compound  system  method  remark  result
additional O atom in a-TaC  in one cell, at the highest saddle of the easiest endless path, with nearby atoms Ta 1.89, Ta 2.03, C 2.30 Å away, without zero-point energy  PBEsol on rescaled r²SCAN geometries  not checked against measurements; for H in metallic glasses such barriers are mostly above the measured ones; a learned potential made the glass  activation energy Q_p for permeation from gaseous triplet O₂ on a per-atom basis -0.39 eV
benzotriazole adsorbed on Ru(0001), with a full layer of H in fcc hollows  coverage 0.99 per nm², intact  r²SCAN+rVV10  -  Q_Bader(adsorbate), net 0.01 e; ΔΦ -0.22 eV